First-principles data

Formula; Space group; Functional; Result; expt.
Zn₂SnSiN₄; Pna2₁; r²SCAN+rVV10; "theoretical density 5.92 g/cm3; energy above the convex hull of competing phases 11 meV per atom; cohesive energy 4.43 eV per atom"; -
InTa₆C₃Se₆; P3̄1m; DFT-r2SCAN; "theoretical density 8.93 g/cm3; energy above the convex hull of competing phases 33 meV per atom; cohesive energy 6.33 eV per atom; DOS at the Fermi level 0.33 per eV per atom"; -
LiMgAlO3; P3112; DFT-r2SCAN; "theoretical density 3.55 g/cm3; energy above the convex hull of competing phases 53 meV per atom; cohesive energy 5.48 eV per atom"; -
ScHf₂ZrC₂N₂; P2₁/m; DFT-r2SCAN; "theoretical density 9.32 g/cm3; energy above the convex hull of competing phases 18 meV per atom; cohesive energy 7.52 eV per atom; DOS at the Fermi level 0.15 per eV per atom"; -
Sc₂Hf₃Co₃Cu₂Sn₂Sb₃; R3m; DFT-r2SCAN; "theoretical density 9.02 g/cm3; energy above the convex hull of competing phases 21 meV per atom; cohesive energy 4.86 eV per atom"; -
Cs₂TeO₄; Pnma; r²SCAN+rVV10; "theoretical density 4.73 g/cm3; energy above the convex hull of competing phases -93 meV per atom; cohesive energy 3.79 eV per atom"; -
Al₈SnO₁₄; C2/m; DFT-r2SCAN; "theoretical density 4.01 g/cm3; energy above the convex hull of competing phases 102 meV per atom; cohesive energy 6.14 eV per atom"; -
Sc₅Ti₂B₈C₂H₂; R3m; DFT-r2SCAN; "theoretical density 3.83 g/cm3; energy above the convex hull of competing phases 31 meV per atom; cohesive energy 6.07 eV per atom; DOS at the Fermi level 0.25 per eV per atom"; -
Ba₃CaMgSi₂N₆; Cc; DFT-r2SCAN; "theoretical density 4.72 g/cm3; energy above the convex hull of competing phases 26 meV per atom; cohesive energy 4.87 eV per atom"; -
BaSn₂TeSe₂; P3̄m1; r²SCAN+rVV10; "theoretical density 5.76 g/cm3; energy above the convex hull of competing phases 83 meV per atom; cohesive energy 3.83 eV per atom"; -
As4O8; C2/c; r²SCAN+rVV10; "theoretical density 4.06 g/cm3; energy above the convex hull of competing phases 58 meV per atom; cohesive energy 4.15 eV per atom"; -
CsTaO3; Fd-3m; r²SCAN+rVV10; "theoretical density 7.59 g/cm3; energy above the convex hull of competing phases 49 meV per atom; cohesive energy 6.38 eV per atom"; -
Na2SbOF5; Pca21; r²SCAN+rVV10; "theoretical density 3.78 g/cm3; cohesive energy 3.98 eV per atom"; -
x-Ca₂SiO₄; -; DFT-r2SCAN; "theoretical density 2.88 g/cm3; energy above the convex hull of competing phases 16 meV per atom; cohesive energy 6.20 eV per atom"; Ca2SiO4 (phase not stated): density = 3.28 g/cm³ (293 K)
SnN2; Pa-3; r²SCAN+rVV10; "theoretical density 7.44 g/cm3; energy above the convex hull of competing phases 269 meV per atom; cohesive energy 4.09 eV per atom"; -
CsRbZn₈Sb₂Te₆O₃₂; P1̄; DFT-r2SCAN; "theoretical density 5.56 g/cm3; cohesive energy 3.83 eV per atom"; -